First-principles data

Pb2ZrHfO6 (P4mm, No. 99), (001) in-plane biaxial strain of +1% by GGA-PBEsol → theoretical smallest valence-to-conduction band gap at the same k-point 2.471 eV
MgZn5O6 (R3, No. 146) by MACE-MPA-0+D3(BJ) (machine-learned potential) → elastic stiffness constant C44 35.57 GPa
Be5Zr (P6/mmm) by r2SCAN meta-GGA (remark: doubtful: it includes the strain energy of another functional's geometry) → formation energy -0.27 eV atom⁻¹
Na2CrFeF6 (C2/m, No. 12) by GGA-PBEsol → theoretical Eg 0.00 eV
Zn2STe (P3m1, No. 156) by HSEsol → theoretical Eg 1.18 eV; vs experiment: ZnS0.5Te0.5 (alloy): band gap 2.36 eV
SnOS (P2_13, No. 198), [110] axis strained uniaxially by +3% by GGA-PBE → average volume per atom 16.4 Å³/atom
Fe2AuGa (Fm-3m, No. 225) by revTPSS → total magnetic moment per atom 1.22 Bohr magnetons per atom
Mo2SeTe3, nanosheet, uniaxial strain of +1% parallel to the shortest primitive vector by GGA-PBEsol (remark: doubtful) → ionisation energy 5.15 eV
YCuF2Cl2 (P4mm) by PBE+D3(BJ) → electron band mass 0.43 m_0
LaLuB6C6 (R3m, No. 160) by GGA-PBEsol → average volume per atom 9.6 Å³/atom
RePt3S6Se2 (P2/m, No. 10) by r²SCAN+rVV10 (remark: doubtful: it includes the strain energy of another functional's geometry) → formation energy -0.40 eV atom⁻¹
IrCu2 (I4/mmm, No. 139), (110) in-plane biaxial strain of -0.5% by GGA-PBE → density of electronic states g(E) within roughly 0.2 eV on either side of the Fermi level 0.895 states/eV per atom, average vF 3.751 10⁵ m/s